compound & space group & case & functional & remark & result \\
\hline
m-HfO$_{2}$ & - & (Ti$_{\mathrm{Hf}}$–V$_{\mathrm{O}}$) defect complex, at the O site with 4 Hf neighbors (average distance 2.20 Å), spin moment 1 μB in the -1 charge state and 2 μB in the -2 charge state & HSE06 hybrid DFT & the host also self-traps holes; such energies were too low in their lab check & vertical emission energy for radiative hole capture at charge state -2 4.37 eV \\
beta-Ga2O3 & C2/m & As on Ga's site, on the Ga site with 4 O neighbours at a mean 1.84 Å, net spin 0 μB at charge +2 and 1 μB at charge +1 & HSE06 hybrid DFT & one charge is never the lowest (negative U); the host also self-traps holes; such energies were too low in their lab check & vertical emission energy for radiative hole capture at charge state +1 1.47 eV \\
ZnTe & - & Sn$_{\mathrm{Zn}}$, spin magnetic moments of 0 and 1 μB in charge states +2 and +1, respectively & HSE06 hybrid DFT & such energies were too low in their lab check & photon energy of vertical emission on electron capture at charge +2, if radiative 1.17 eV; E$_{abs}$ for electron photoemission to the conduction band from q = +1 (vertical) 1.83 eV; vertical emission energy for radiative hole capture at charge state +1 0.42 eV; vertical photoionization energy for hole emission from charge state +2 1.07 eV \\
monoclinic ZrO2 & P21/c & Ti on Zr's site, net spin 1 μB at charge +1 and 0 μB at charge 0 & DD-r2SCAN & the same atoms are lower as another defect; such values missed their lab check & photon energy of vertical emission on electron capture at charge +1, if radiative 3.76 eV \\
GaAs & - & Na$_{\mathrm{Ga}}$, spin magnetic moments of 0 and 1 μB in charge states 0 and -1, respectively & r2SCAN meta-GGA & the spin is unsure; may be a broken-symmetry spin state; depends on the cell's size; such energies were too low in their lab check & photon energy of vertical emission on electron capture at charge 0, if radiative 0.77 eV; vertical photoionization energy for hole emission from charge state 0 0.19 eV \\
monoclinic InGaZnO$_{4}$ & P2/m & (Li$_{\mathrm{Zn}}$–N$_{\mathrm{O}}$) defect complex, cation-ordered model, O sublattice site surrounded by 2 Ga + 2 Zn at 2.03 Å on average, spin moment 0 μB at charge 0 and 1 μB at charge -1, higher-energy local minimum at charge 0 & DD-r2SCAN & one charge is never the lowest (negative U); a lower electronic state was found; such values missed their lab check & photon energy of vertical emission on electron capture at charge 0, if radiative 2.63 eV; vertical photoionization energy for hole emission from charge state 0 1.45 eV \\
rutile GeO2 & P42/mnm & Fe on Ge's site, net spin 2 μB at charge 0 and 3 μB at charge -1, in a metastable form at charge -1 & HISS & a lower electronic state was found; such values missed their lab check & photon energy of vertical emission on electron capture at charge 0, if radiative 1.82 eV; E$_{abs}$ for electron photoemission to the conduction band from q = -1 (vertical) 4.24 eV; vertical emission energy for radiative hole capture at charge state -1 0.80 eV; vertical photoionization energy for hole emission from charge state 0 3.22 eV \\
beta-Si$_{3}$N$_{4}$ & - & (V$_{\mathrm{N}}$–H$_{\mathrm{i}}$) defect complex, N site with 3 Si ligands, mean bond length 1.73 Å, net spin moment 0 μB when the charge is 0 and 1 μB when it is -1, metastable geometry at charge -1 & DD-r2SCAN & one charge is never the lowest (negative U); such values missed their lab check & photon energy of vertical emission on electron capture at charge 0, if radiative 0.73 eV; E$_{abs}$ for electron photoemission to the conduction band from q = -1 (vertical) 2.51 eV; vertical emission energy for radiative hole capture at charge state -1 4.44 eV; vertical photoionization energy for hole emission from charge state 0 6.22 eV \\
zircon-type HfSiO$_{4}$ & - & Hf-site vanadium, spin magnetic moments of 1 and 2 μB in charge states 0 and -1, respectively & DD-r2SCAN & such values missed their lab check & photon energy of vertical emission on electron capture at charge 0, if radiative 4.42 eV; E$_{abs}$ for electron photoemission to the conduction band from q = -1 (vertical) 6.95 eV; vertical emission energy for radiative hole capture at charge state -1 1.64 eV; vertical photoionization energy for hole emission from charge state 0 4.16 eV \\
α-quartz SiO2 & P3221 & Mg on Si's site next to P on Si's site, net spin 1 μB at charge 0 and 0 μB at charge -1 & r2SCAN meta-GGA & such energies were too low in their lab check & photon energy of vertical emission on electron capture at charge 0, if radiative 4.18 eV; E$_{abs}$ for electron photoemission to the conduction band from q = -1 (vertical) 5.70 eV; vertical emission energy for radiative hole capture at charge state -1 0.91 eV; vertical photoionization energy for hole emission from charge state 0 2.43 eV \\
AlN & - & Pd$_{\mathrm{Al}}$, spin magnetic moments of 1 and 0 μB in charge states -2 and -3, respectively & DD-r2SCAN & such values missed their lab check & photon energy of vertical emission on electron capture at charge -2, if radiative 0.70 eV; E$_{abs}$ for electron photoemission to the conduction band from q = -3 (vertical) 2.52 eV; vertical emission energy for radiative hole capture at charge state -3 4.12 eV; vertical photoionization energy for hole emission from charge state -2 5.94 eV \\
anatase (TiO$_{2}$) & - & N$_{\mathrm{O}}$, spin magnetic moments of 0 and 1 μB in charge states +5 and +4, respectively & HSE06 hybrid DFT & it has rearranged away from the named sites; one charge is never the lowest (negative U); the host also self-traps holes; such energies were too low in their lab check & vertical emission energy for radiative hole capture at charge state +4 0.75 eV \\
GaN & - & (V$_{\mathrm{Ga}}$–F$_{\mathrm{i}}$) defect complex, spin magnetic moments of 1 and 2 μB in charge states +1 and 0, respectively & HSE06 hybrid DFT & the spin is unsure; may be a broken-symmetry spin state; the same atoms are lower as another defect; such energies were too low in their lab check & photon energy of vertical emission on electron capture at charge +1, if radiative 1.64 eV; E$_{abs}$ for electron photoemission to the conduction band from q = 0 (vertical) 2.75 eV; vertical emission energy for radiative hole capture at charge state 0 0.46 eV; vertical photoionization energy for hole emission from charge state +1 1.57 eV \\
cubic Y$_{2}$O$_{3}$ & Ia$\bar{3}$ & Zn$_{\mathrm{Y}}$, at the Y site with 6 O neighbors (average distance 2.28 Å), spin moment 1 μB in the 0 charge state and 0 μB in the -1 charge state & HSE06 hybrid DFT & the same atoms are lower as another defect; such energies were too low in their lab check & photon energy of vertical emission on electron capture at charge 0, if radiative 3.35 eV; E$_{abs}$ for electron photoemission to the conduction band from q = -1 (vertical) 5.56 eV \\
cubic diamond (C) & - & Pd$_{\mathrm{C}}$, spin magnetic moments of 2 and 3 μB in charge states 0 and -1, respectively & DD-r2SCAN & the spin is unsure; such values missed their lab check & photon energy of vertical emission on electron capture at charge 0, if radiative 1.81 eV; E$_{abs}$ for electron photoemission to the conduction band from q = -1 (vertical) 2.23 eV; vertical emission energy for radiative hole capture at charge state -1 3.36 eV; vertical photoionization energy for hole emission from charge state 0 3.77 eV \\
rhombohedral LaAlO$_{3}$ & R$\bar{3}$c & Cu$_{\mathrm{Al}}$, spin magnetic moments of 0 and 1 μB in charge states +2 and +1, respectively & DD-r2SCAN & the spin is unsure; a lower electronic state was found; such values missed their lab check & photon energy of vertical emission on electron capture at charge +2, if radiative 4.93 eV; vertical photoionization energy for hole emission from charge state +2 1.32 eV \\